## vanadium pentasulfide (Cmmm)
r2SCAN meta-GGA results
magnetization M: 0.1 μ_B/atom